Calculated properties

Q: What does PET-OMat-S (machine-learned potential) give for Ni4AgPdSn2 (R3m)?
A: The second-order elastic constant C<sub>11</sub> is 199.2 GPa, the second-order elastic constant C<sub>12</sub> is 129.5 GPa, the second-order elastic constant C<sub>13</sub> is 102.3 GPa, the second-order elastic constant C<sub>33</sub> is 220.2 GPa and the second-order elastic constant C<sub>44</sub> is 10.66 GPa.

Task: estimate the SevenNet-0 (machine-learned potential) result for InAl4BN6 (P3m1).
Answer: second-order elastic constant C<sub>11</sub> -8056 GPa, second-order elastic constant C<sub>12</sub> 8495 GPa, second-order elastic constant C<sub>13</sub> 112.3 GPa, second-order elastic constant C<sub>33</sub> 414.4 GPa and second-order elastic constant C<sub>44</sub> -686.4 GPa

Q: What does EAM (force field) give for Ta (Fm-3m) (remark: doubtful: the cell is unstable against strain in DFT)?
A: The second-order elastic constant C<sub>11</sub> is 71.27 GPa, the second-order elastic constant C<sub>12</sub> is 148.3 GPa and the second-order elastic constant C<sub>44</sub> is 69.46 GPa.

Q: What does PET-OMat-S (machine-learned potential) give for Tl2InScF6 (Fm-3m)?
A: The second-order elastic constant C<sub>11</sub> is 58.54 GPa, the second-order elastic constant C<sub>12</sub> is 23.60 GPa and the second-order elastic constant C<sub>44</sub> is -13.27 GPa.

Q: What does MACE-MPA-0+D3(BJ) (machine-learned potential) give for InAlO3 (R3m) (remark: doubtful: the cell is unstable against strain in DFT)?
A: The second-order elastic constant C<sub>11</sub> is 143.1 GPa, the second-order elastic constant C<sub>12</sub> is 193.3 GPa, the second-order elastic constant C<sub>13</sub> is 58.45 GPa, the second-order elastic constant C<sub>33</sub> is 64.32 GPa and the second-order elastic constant C<sub>44</sub> is 18.88 GPa.

Task: estimate the MACE-MPA-0 (machine-learned potential) result for Bi<sub>2</sub>InGaO<sub>6</sub> (P-3m1).
Answer: second-order elastic constant C<sub>11</sub> 60.06 GPa, second-order elastic constant C<sub>12</sub> 202.8 GPa, second-order elastic constant C<sub>13</sub> 73.12 GPa, second-order elastic constant C<sub>33</sub> 178.9 GPa and second-order elastic constant C<sub>44</sub> -16.05 GPa

Q: What does SevenNet-0 (machine-learned potential) give for Au3Mg2 (P-3m1)?
A: The second-order elastic constant C<sub>11</sub> is 97.09 GPa, the second-order elastic constant C<sub>12</sub> is 91.69 GPa, the second-order elastic constant C<sub>13</sub> is 50.76 GPa, the second-order elastic constant C<sub>33</sub> is 111.0 GPa and the second-order elastic constant C<sub>44</sub> is 14.24 GPa.

Task: estimate the MACE-MPA-0 (machine-learned potential) result for SrGeCO (P3m1).
Answer: second-order elastic constant C<sub>11</sub> 127.5 GPa, second-order elastic constant C<sub>12</sub> 56.54 GPa, second-order elastic constant C<sub>13</sub> 48.62 GPa, second-order elastic constant C<sub>33</sub> 73.01 GPa and second-order elastic constant C<sub>44</sub> -21.06 GPa

Task: estimate the MEAM (force field) result for Mn<sub>2</sub>CoNi (P4/mmm) (remark: doubtful: it relaxed to a cell whose proportions differ from the given one's by over 8%).
Answer: second-order elastic constant C<sub>11</sub> 110.0 GPa, second-order elastic constant C<sub>12</sub> 225.7 GPa, second-order elastic constant C<sub>13</sub> 156.1 GPa, second-order elastic constant C<sub>33</sub> 216.3 GPa and second-order elastic constant C<sub>44</sub> 88.78 GPa

Q: What does PET-OMat-S (machine-learned potential) give for AgHg (Pm-3m)?
A: The second-order elastic constant C<sub>11</sub> is 61.14 GPa, the second-order elastic constant C<sub>12</sub> is 66.87 GPa and the second-order elastic constant C<sub>44</sub> is 17.53 GPa.

Q: What does SevenNet-0 (machine-learned potential) give for Ag<sub>2</sub>SnF<sub>6</sub> (P-31m)?
A: The second-order elastic constant C<sub>11</sub> is 50.86 GPa, the second-order elastic constant C<sub>12</sub> is 41.99 GPa, the second-order elastic constant C<sub>13</sub> is 48.17 GPa, the second-order elastic constant C<sub>33</sub> is 68.07 GPa and the second-order elastic constant C<sub>44</sub> is 7.40 GPa.

Q: What does MACE-MPA-0 (machine-learned potential) give for ZrSi4C3Ge2 (P3m1)?
A: The second-order elastic constant C<sub>11</sub> is 230.8 GPa, the second-order elastic constant C<sub>12</sub> is 99.64 GPa, the second-order elastic constant C<sub>13</sub> is 74.07 GPa, the second-order elastic constant C<sub>33</sub> is 258.6 GPa and the second-order elastic constant C<sub>44</sub> is -14.23 GPa.

Q: What does PET-OMat-S (machine-learned potential) give for AgAu<sub>2</sub>In<sub>3</sub> (P3m1) (remark: doubtful: it relaxed to a cell whose proportions differ from the given one's by over 8%)?
A: The second-order elastic constant C<sub>11</sub> is 36.65 GPa, the second-order elastic constant C<sub>12</sub> is 36.19 GPa, the second-order elastic constant C<sub>13</sub> is 54.02 GPa, the second-order elastic constant C<sub>33</sub> is 100.8 GPa and the second-order elastic constant C<sub>44</sub> is -13.69 GPa.

Task: estimate the PBE+D3(BJ) result for SbTaC<sub>2</sub> (R3m) (lattice fixed to that of SbVC<sub>2</sub>).
Answer: second-order elastic constant C<sub>11</sub> 263.9 GPa, second-order elastic constant C<sub>12</sub> 96.37 GPa, second-order elastic constant C<sub>13</sub> 26.90 GPa, second-order elastic constant C<sub>33</sub> 125.3 GPa and second-order elastic constant C<sub>44</sub> -48.83 GPa

Q: What does DFT (PBE) give for AgNO<sub>3</sub> (R3m)?
A: The second-order elastic constant C<sub>11</sub> is 57.60 GPa, the second-order elastic constant C<sub>12</sub> is 50.84 GPa, the second-order elastic constant C<sub>13</sub> is 5.69 GPa, the second-order elastic constant C<sub>33</sub> is 21.00 GPa and the second-order elastic constant C<sub>44</sub> is -0.26 GPa.

Task: estimate the rev-vdW-DF2 result for InBN2 (P-6m2) (remark: doubtful: the cell is unstable against strain in DFT).
Answer: second-order elastic constant C<sub>11</sub> -176600 GPa, second-order elastic constant C<sub>12</sub> 177100 GPa, second-order elastic constant C<sub>13</sub> 63.90 GPa, second-order elastic constant C<sub>33</sub> 30.94 GPa and second-order elastic constant C<sub>44</sub> 35.40 GPa